DFT results

[r2SCAN+rVV10] TiO2 in the rutile structure with Al on 2 of the Ti sites and 1 O site left vacant in 16 formula units, lowest-energy configuration found, (001) film under +2% biaxial strain, space group Cm, ideal rutile axes with a ≤ b (remark: not checked against measurements; the rutile cell can't hold a distortion that may lower it): lattice constant a = 4.660 Å, b = 4.660 Å, lattice parameter c = 2.908 Å, V_cell/Z = 31.57 Å^3, largest cell-angle deviation Δθ_max from 90° = 1.1 degrees
[RPBE] Cl at the Σ7 [0001] symmetric tilt grain boundary with (21-30) boundary plane in hcp Ru, 1.64 solutes per nm² of boundary (remark: the same calculation in r2SCAN missed its lab check): strongest-binding-site segregation energy, relative to the most stable site in bulk Ru (negative if bound) = -1.91 eV
[DFT-PBEsol] bixbyite diindium trioxide, vacancy-mediated Y diffusion on the In sublattice, path: the lowest for long-range travel, charge -3 (remark: not checked against measurements): diffusion barrier = 2.22 eV
[transition-state theory on optB88-vdW//r2SCAN+rVV10] bare Cu(111), HfI4 adsorbed, 0.88 nm² cell (remark: not checked against measurements): activation energy of non-dissociative desorption at 250 °C (Arrhenius) = 1.99 eV, log10[k_des,mol (s⁻¹)] at 150 °C = -6.3, log10[k_des,mol (s⁻¹)] at 250 °C = -1.8, log10[k_des,mol (s⁻¹)] at 350 °C = 1.3, log10[k_des,mol (s⁻¹)] at 450 °C = 3.5
[LAK on r2SCAN geometries] amorphous In-Ga-Zn oxide (In:Ga:Zn = 10:1:1), In atom (neighbours O at 2.01, 2.11, 2.11 and 2.19 Å; nearest metal In at 3.05 Å; 2.18 Å from the defect) with the most spin in its sphere at an O vacancy (charge +1; the missing O was bonded to 4 In; nearest metals In at 2.2 Å, In at 2.2 Å, In at 2.3 Å, In at 2.3 Å and In at 3.4 Å) (remark: not checked against measurements; a learned potential made the glass; it may ionize in a larger cell; the isotropic part lacks core polarization; this form is never the stable one in HSE06): A_iso(¹¹⁵In) = 1476 MHz, principal value of A(¹¹⁵In) with the smallest magnitude = 1423 MHz, principal hyperfine parameter A_ii of ¹¹⁵In (second largest in magnitude) = 1426 MHz, principal ¹¹⁵In hyperfine coupling constant of greatest magnitude = 1579 MHz
[transition-state theory on optB88-vdW//r2SCAN+rVV10] SiOCH, modeled as methylated amorphous SiO2 with 2.8 Si-CH3 and 1.4 OH per nm², pentakis(dimethylamido)tantalum adsorbed on a full inhibitor layer of bis(dimethylamino)dimethylsilane (bound by SiMe2(NMe2)2 + H* → SiC4H12N* + C2H7N; 0.7 per nm²), slab cell with a surface area of 1.45 nm² (remark: not checked against measurements; one patch of a glass that a learned potential made; the slab may have a lower form; with estimated vibrations): log10[k_des,mol (s⁻¹)] at 150 °C = 8.6, log10[k_des,mol (s⁻¹)] at 250 °C = 10.7, log10[k_des,mol (s⁻¹)] at 350 °C = 12.2
[rev-vdW-DF2//r2SCAN+rVV10] bare W(110), reaction Hf(NEtMe)4 → Hf(NEtMe)3* + NEtMe* (Hf(NEtMe)4 = tetrakis(ethylmethylamido)hafnium) at a full inhibitor layer of acetic acid (bound by AcOH → C2H3O2* + ½ H2; 7.4 per nm²), less one molecule per cell,, 1.48 nm² cell (remark: not checked against measurements; from a constrained structure, not a true saddle; the inhibitors move aside, over an unknown barrier): energy of the transition state with respect to the separated reactants = 4.76 eV, surface reaction barrier starting from the adsorbed state = 5.25 eV, change in transition-state energy due to the inhibitor (inhibited − uninhibited, most favorable site on each) = 7.47 eV
[ωB97M-V//ωB97X-D3(BJ)] gaseous SiCl2(NHMe2), name: dichloro(dimethylamine)silicon: ΔE for cation relaxation from the neutral equilibrium structure = -0.81 eV
[r2SCAN+rVV10] MeNH2 adsorbed on bare Mo(110), molecularly adsorbed at 0.89 per nm²: deformation energy of the substrate = 0.10 eV, adsorbate deformation energy = 0.02 eV, adsorbate-surface interaction energy E_int at the adsorbed geometry = -1.52 eV, nonlocal dispersion contribution to the adsorption energy = -0.26 eV
[LAK on r2SCAN geometries] Ga-Zn-O in the amorphous phase (Ga:Zn at. ratio 1:5), Ga atom (neighbours O at 1.84, 1.85 and 1.89 Å; nearest metal Zn at 2.93 Å; 1.84 Å from the defect) with the most spin in its sphere at an O vacancy (charge +1; the missing O was bonded to 1 Ga and 2 Zn; nearest metals Ga at 1.8 Å, Zn at 2.0 Å, Zn at 2.7 Å, Zn at 2.8 Å and Zn at 2.8 Å) (remark: not checked against measurements; a learned potential made the glass; the isotropic part lacks core polarization; this form is never the stable one in HSE06): isotropic ⁶⁹Ga hyperfine interaction A_iso = 1892 MHz, ⁶⁹Ga principal HFCC (smallest in magnitude) = 1822 MHz, principal ⁶⁹Ga HFCC (middle in magnitude) = 1824 MHz, largest-magnitude principal value of the ⁶⁹Ga hyperfine tensor = 2031 MHz
[DFT-r2SCAN] interstitial Cu at the Σ5 (001) twist grain boundary in diamond-cubic Si, charge state q = 0, one solute per 1.48 nm² of boundary (remark: not checked against measurements): ΔE_seg for the lowest-energy segregation site, bulk Si interstitial reference (negative = attractive) = -0.57 eV
[PBEsol on r2SCAN+rVV10 geometries] (001)-oriented ferroelectric BaTiO3 film (P4mm) sandwiched between short-circuited iridium-terminated IrAl(001) electrodes, 16 cation planes thick, ending in TiO2 below and BaO above, CsCl-type IrAl strained to fit the film, abrupt single-domain model, polarized away from the top interface (remark: the same calculation in HSE06 missed its lab check; the electrode is strained by up to 6.2%; carriers spilled into the film in r2SCAN+rVV10, so barriers and fields reflect a pinned band edge, not the interface): electron Schottky barrier height with polarization pointing away from the interface = -0.24 eV, electron barrier Φ_e at the interface with positive bound polarization charge = -0.14 eV, Φ_p (P pointing away from the interface) = 2.06 eV, p-type SBH (polarization into the interface) = 1.96 eV